Formula & Symmetry & System & Method & Remark & Result \\
\hline
amorphous InGaZnO4 of low density (5.24 g/cm³) & - & O atom (bonded to 1 Ga and 2 Zn; 3.57 Å from the defect) at interstitial H (charge -1; as a hydroxyl; nearest metals Ga at 2.4 Å, Zn at 2.5 Å, Ga at 2.6 Å, Zn at 2.6 Å and Zn at 3.0 Å) & LAK on r2SCAN geometries & such values missed their lab check; a learned potential made the glass; metals trap two of the electrons, and in HSE06 such forms are almost never as stable as charge +1; includes a lasting rearrangement of the glass; the sign means little, as η is near 1 & quadrupole coupling C_Q of ¹⁷O 4.14 MHz \\
α-gallium oxide & R-3c, No. 167 & point defect Zr(Ga), defect charge +1, conc. 1E20 cm-3, w/o free-carrier scattering, directional avg. & r2SCAN + T-matrix and Boltzmann transport & this method missed its lab check on dopants that give free carriers; the defect's scattering is probably a little low & lattice thermal conductivity at 300 K (with only the defect's force-constant change) 15.3 W/(m K) \\
aluminum & Fm-3m, No. 225 & cleavage fracture on a (111) plane decorated with Cu_Al substitutional defects, 3.63 Cu atoms/nm² (1 per 4 primitive surface cells), charge-neutral supercell, cleaved between atomic layers 2.30 Å apart & PBEsol on rescaled r2SCAN geometries & not checked against measurements & change in the rigid work of separation per Cu atom (from the pure crystal's) 0.18 eV; peak traction (in rigid separation, estimated at r2SCAN's peak opening) 13.4 GPa; relative change in the peak traction (from the pure crystal's, estimated at r2SCAN's peak opening) 10.0 % \\
amorphous Ga-Zn-O with Ga:Zn = 2:1 & - & O atom (neighbours Ga at 1.85 Å (which has 4 O), Zn at 1.94 Å (4 O), Zn at 2.09 Å (4 O), Zn at 2.14 Å (2 O); 2.93 Å from the defect) at an O vacancy (charge 0; the missing O was bonded to 1 Ga and 2 Zn; nearest metals Zn at 1.3 Å, Ga at 1.8 Å, Zn at 2.8 Å, Ga at 3.0 Å and Zn at 3.1 Å) & HSE06 ΔSCF on r2SCAN geometries & not checked against measurements; a learned potential made the glass; includes a lasting rearrangement of the glass & core-level O 1s binding-energy shift (relative to its element's mean in the defect-free film) 0.00 eV \\
gas-phase reaction VO(OtBu)3 → VO(OtBu)2 + OtBu & - & - & a collision-limit estimate on ωB97M-V//PBE0-D3(BJ) & not checked against measurements; unsure, as CCSD(T) disagrees & log10 of an upper bound on the high-pressure rate constant in s⁻¹ (200 °C) -16.1; log10 of an upper bound on the high-pressure rate constant in s⁻¹ (300 °C) -9.4; log10 of an upper bound on the high-pressure rate constant in s⁻¹ (400 °C) -4.7 \\
Rh & Fm-3m & interstitial B, most stable site, B next to 6 Rh, B taken from α-rhombohedral B & RPBE on rescaled r2SCAN geometries & the same calculation in r2SCAN missed its lab check on heats of solution & solution energy (without zero-point energy) -0.35 eV \\
amorphous SiO2 with 4.1 OH per nm² & - & reaction O-H* + BuCN → O-(BuCN·H)* (BuCN = pentanenitrile), 1.45 nm² cell & r2SCAN+rVV10 & one patch of a glass that a learned potential made; the slab has a lower form & Bader charge of the reacting C atom at the transition state 1.07 e; Bader charge of the reacting N atom at the transition state -1.41 e \\
first transition state in the aqueous cleavage of the Si-C bond of Si(OH)F2-CH3 (a cluster model of a low-k organosilicate) by F⁻ & - & 3 further explicit waters, etchant at 1 mol/L, associative path; at this point: Si-F forms & ωB97M-V/SMD//B3LYP-D4 & - & Si-C Wiberg bond order (bond to the leaving group) 0.80; intrinsic atomic orbital charge on the central Si 1.92 e; intrinsic atomic orbital charge on the leaving C -0.94 e; Si-F Wiberg bond order (forming bond) 0.18 \\